crystal, case, method, mean travel of the anions relative to the cations [Å], effective charge of an anion over its travel [e]
Sr-doped polar orthorhombic Hf0.5Zr0.5O2 (Pca2₁) with Sr on 3.12% of cation sites and charge-compensating vacancies on 1.56% of O sites, "-1% biaxially strained (001) film, disorder represented by a single Zr16Hf15SrO63 SQS, concerted polarization flip along the tetragonal pathway", r2SCAN+rVV10, 0.541, -2.01